DFT results

1. Sc8Ti9PtB36 [R-3m], (10-14) surface: DFT-r2SCAN γ_surf 3.10 J/m2
2. Sc2Ge2O7 [P21/c], (102) surface: DFT-r2SCAN γ_surf 0.93 J/m2
3. Hf2N [#136], (210) surface plane: DFT-PBEsol γ_surf 2.30 J/m2
4. Ag3SeF2 [#14], (10-2) surface plane: r²SCAN+rVV10 γ_surf 0.47 J/m2
5. anti-Th3P4-type Gd4Bi3, (211) surface plane: r²SCAN+rVV10 γ_surf 1.08 J/m2
6. Pd2Te [#62], (001) surface plane: r²SCAN+rVV10 γ_surf 0.77 J/m2
7. W5Mo4 [#139], (110) surface plane: DFT-r2SCAN γ_surf 3.21 J/m2
8. BaRhAs2 [Cmcm], (061) surface: r²SCAN+rVV10 γ_surf 0.83 J/m2
9. weberite-type Sm3TaO7 [#63], (011) surface plane: DFT-r2SCAN γ_surf 1.03 J/m2
10. TaV5C3 [#12], (10-1) surface plane: DFT-r2SCAN γ_surf 3.06 J/m2
11. GaAlTe3 [#9], (021) surface plane: DFT-r2SCAN γ_surf 0.37 J/m2
12. In [Fm-3m], (100) surface: DFT-r2SCAN γ_surf 0.38 J/m2 [experimental value: In (I4/mmm): mean surface energy 0.6 J/m²]
13. W24Mo7Sn [#225], (110) surface plane: DFT-PBEsol γ_surf 3.29 J/m2
14. Sc6Te2Se [#62], (001) surface plane: r²SCAN+rVV10 γ_surf 1.19 J/m2
15. Y3Ni2In3 [P-62m], (10-10) surface, no spin: DFT-r2SCAN γ_surf 1.17 J/m2
16. chalcopyrite NaPN2 [#122], (110) surface plane: r²SCAN+rVV10 γ_surf 1.73 J/m2
17. AgCd15Be8O24 [#1], (10-1) surface plane: DFT-r2SCAN γ_surf 0.97 J/m2
18. Zr2GaSi [Amm2], (001) surface: DFT-r2SCAN γ_surf 1.83 J/m2
19. PbZn2GeN4 [#31], (010) surface plane: DFT-r2SCAN γ_surf 1.05 J/m2
20. ordered Rb0.25K0.75Li3SiO4 [#87], (130) surface plane: DFT-PBEsol γ_surf 0.69 J/m2
21. TiTa2B2 [#127], (210) surface plane: DFT-r2SCAN γ_surf 3.16 J/m2
22. Zn17W18TcN36 [#8], (11-1) surface plane: DFT-r2SCAN (remark: perhaps lowered by a distortion) γ_surf 1.99 J/m2
23. CuAu-ordered In0.5Ga0.5P [#115], (210) surface plane: DFT-r2SCAN γ_surf 0.92 J/m2
24. Fe3Ni3B2 [#4], (102) surface plane: DFT-r2SCAN γ_surf 2.54 J/m2
25. CoPd3Si8 [#221], (110) surface plane, no spin: DFT-r2SCAN γ_surf 1.08 J/m2
26. C36 Laves phase MgNi2, (10-12) surface plane: DFT-r2SCAN γ_surf 1.89 J/m2
27. hcp Sc [P63/mmc], (20-23) surface: DFT-r2SCAN γ_surf 1.35 J/m2
28. Gd3Y13O24 [#1], (1-31) surface plane: DFT-r2SCAN γ_surf 1.07 J/m2
29. Sc3SiN [#127], (100) surface plane: DFT-r2SCAN γ_surf 1.42 J/m2
30. CuGa5Se8 [#5], (20-1) surface plane: DFT-r2SCAN γ_surf 0.41 J/m2
31. Mn7GaN [#99], (001) surface plane: DFT-r2SCAN γ_surf 1.26 J/m2
32. AgZnGaSe3 [#8], (112) surface plane: r²SCAN+rVV10 γ_surf 0.50 J/m2